Computed values

Ge2SeTe (Cm), (010) surface, 10.1 Å film by HSE → surface energy per unit area 0.32 J m-2
VNbMo2O10 (P4mm), neutral Va(Mo) center, 28-atom supercell, referenced to the pure elements by DFT-LDA (remark: doubtful: it includes the strain energy of another functional's geometry) → E_f 8.94 eV
HfVSnS6 (Cm), atomically thin sheet, number of layers: 1 by N12 (remark: doubtful: it includes the strain energy of another functional's geometry) → heat of formation -0.79 eV per atom
CuAlSSe (Cc), (010) surface, 11.5 Å film by DFT-LDA (remark: doubtful: it includes the strain energy of another functional's geometry) → surface energy per unit area 0.64 J m-2
Ti2Ga (Cmcm) by LDA (VWN) → electronic density of states near the Fermi level (within about 0.4 eV) 1.107 states/eV per atom
β-LiSn(001) slab, 10.7 Å thick by GGA-PBEsol → calculated Eg 0.00 eV [measured: bulk LiSn (phase not stated): band gap = 0 eV (metallic, no gap)]
Mg3Ru2Ga3 (P-62m), neutral v(Ru) center, 24-atom host supercell by WC → electronic density of states near the Fermi level (within about 0.4 eV) 0.453 states/eV per atom
Sn2OF5 (C2/m), N(O) center, on 1 of 4 sublattice sites by GGA-PBEsol (remark: doubtful) → cell spin magnetic moment 0.154 Bohr magnetons, highest spin magnetic moment among all atomic sites 0.024 Bohr magnetons
In2GeSiO7 (Cm), neutral v(Si) center, 44-atom supercell, referenced to the pure elements by PET-OMat-S (machine-learned potential) → E_f 12.50 eV
Ba2ScRuO6 (Fm-3m), La(Ba) center, on 1 of 6 sublattice sites by MACE-MPA-0 (machine-learned potential) (remark: not the ground state) → ΔE_sub -1.91 eV
Ag5Sn (C2/m) by r²SCAN → electronic density of states near the Fermi level (within about 0.4 eV) 0.254 states/eV per atom
PbCd3Se3S (Cm) by PET-MAD-S 1.6 (machine-learned potential) → cell volume per atom 28.8 Å³ per atom
Sc2InN3 (Pmmm), Zn(In) center, on 1 of 4 sublattice sites by r²SCAN → a 3.206 angstrom, b 4.532 angstrom, lattice constant c 9.591 angstrom, average distance from the impurity site to the 6 nearest atoms 2.265 angstrom, lattice volume change on a per-atom basis -1.712 %
Ta5WMo6 (Immm), neutral v(Mo) center (next to 7 Ta and 1 W), 24-atom host supercell by GGA-PBEsol → electronic density of states near the Fermi level (within about 0.4 eV) 0.727 states/eV per atom
AuInTe2, neutral Te(In) center in a sheet, 32-atom supercell, referenced to the pure elements by MACE-MPA-0+D3(BJ) (machine-learned potential) → E_f 1.90 eV
Ga2Al5P4As3 (P1), neutral H interstitial, 28-atom cell, from the pure elements by DFT-LDA (remark: doubtful: it includes the strain energy of another functional's geometry) → E_f 1.41 eV
NbW3S6Te2 (Cm), neutral v(S) center (site 3 of 6), 24-atom host supercell by DFT-LDA (remark: doubtful: the average over energy may be far from the value at the Fermi level itself, and can even change the other way) → electronic density of states near the Fermi level (within about 0.4 eV) 0.186 states/eV per atom
Bi2Sb4Se3Te6 (Cm) by HSE06+D3(BJ) → conduction-band effective mass 0.10 m_e
rhombohedral molybdenum(IV) sulfide, vanadium dopant on a molybdenum site, on 1 of 12 sublattice sites by rVV10 → ΔE_sub -0.09 eV
Mn4AlZn3 (I4/mmm) by HSE → net magnetization 2.00 μ_B/atom
Ag2MoBr6, neutral Mo(Ag) center in a sheet, 36-atom host supercell by r²SCAN → electronic density of states near the Fermi level (within about 0.4 eV) 0.466 states/eV per atom, spin polarization around the Fermi energy 70.78 %, cell spin magnetic moment 13 Bohr magnetons, highest spin magnetic moment among all atomic sites 2.427 Bohr magnetons
RuPt5Pd4(101) slab (P4/mmm), 10.8 Å thick by vdW-DF → calculated Eg 0.00 eV
BaAu3Ge, (100) surface slab, film thickness ~12 Å, plane indexed on the ordered lattice, Zn replacing the outermost Au atoms by r²SCAN → electronic density of states near the Fermi level (within about 0.2 eV) 0.377 states/eV per atom
V2CoNi2Si4(100) slab (I4mm), 3.8 Å thick by GGA-PBEsol → surface energy per unit area 1.78 J m-2